Simulation summary

rev-vdW-DF2 run on Hf2PtS6 [R-3] finished: average electron effective mass = 0.86 m_0
GGA-PBEsol run on cadmium diarsenide [No. 98] (remark: doubtful: the gap is so narrow that the bands may be inverted) finished: average electron effective mass = 0.20 m_0 [experiment: electron mass = 0.2 m_e]
optB86b-vdW run on InSO3H [No. 2] finished: average electron effective mass = 0.77 m_0
DFT-LDA run on hafnium titanate [No. 113], under biaxial strain of +0.5% in the (001) plane (remark: doubtful) finished: average electron effective mass = 3.29 m_0
r2SCAN+D3(BJ) run on sulfur hexafluoride [No. 229], at a pressure of 6 GPa finished: average electron effective mass = 0.82 m_0
MS0 run on YScOS2 [No. 129] finished: average electron effective mass = 0.48 m_0
AK13 run on Ba3ZrTi2O9 [Amm2], +0.5% biaxial strain in the (001) plane finished: average electron effective mass = 0.95 m_0
TM run on BeZn2Se2Te [No. 156], (10-10) plane strained biaxially by +2.25%, remaining dimensions unchanged finished: average electron effective mass = 0.14 m_0
SCAN+rVV10 run on Ga3AlPAs3 [P3m1], +1% biaxial strain in the (10-10) plane finished: average electron effective mass = 0.08 m_0
GGA-PBEsol run on zinc antimonate [No. 12], at a pressure of 10 GPa finished: average electron effective mass = 0.22 m_0
GGA-PBEsol run on Rb4CuAgP2 [No. 8] finished: average electron effective mass = 0.40 m_0
HSE run on Ba2ZnO3 [No. 71], +2% strain along [100], no Poisson relaxation finished: average electron effective mass = 0.63 m_0
vdW-DF run on 3R-LaCuO2, under biaxial strain of -1.5% in the (11-20) plane finished: average electron effective mass = 0.89 m_0
GGA-PBEsol run on BeCdSe2 [No. 122] finished: average electron effective mass = 0.16 m_0
HSE run on chalcopyrite magnesium silicon phosphide, +1% strain along [100], no Poisson relaxation finished: average electron effective mass = 0.34 m_0
rVV10 run on As2SeTe2 [R-3m] (remark: doubtful: the gap is so narrow that the bands may be inverted) finished: average electron effective mass = 0.07 m_0